Simulation summary

## gaseous C2F3⁻, singlet, anion of: trifluorovinyl radical
ωB97X-D3(BJ) results
lowest Hirshfeld (stockholder) charge at any one fluorine centre: -0.21 e
highest Hirshfeld charge on any F atom: -0.14 e
lowest Hirshfeld (stockholder) charge at any one carbon centre: -0.43 e
highest Hirshfeld charge on any C atom: -0.06 e

## GaAs (F-43m) with Si on 6.25% of the As sites (1.4×10²¹ cm⁻³), periodic array of neutral dopants, at the undoped r2SCAN lattice, no spin-orbit coupling
TASK on r2SCAN geometries results
remark: not checked against measurements
Fermi energy measured down from the top of the valence band in the dopant-free host with as many holes and a uniform neutralizing background: 0.362 eV